Calculated properties

Task: estimate the r2SCAN+rVV10 result for the reaction Nb-O + H2O → Nb-OH + H-O of one molecule with one Nb-O bond in amorphous-phase Nb2O5 (before the reactant molecule is introduced, at a 1.91 Å bond chosen as representative, target Nb bound to 5 O, leaving-group O shared by 2 Nb with a bridging angle of 151°) (remark: a learned potential made the glass).
Answer: QTAIM charge of the attacked Nb center 2.70 e and partial charge (Bader) on the leaving O -1.18 e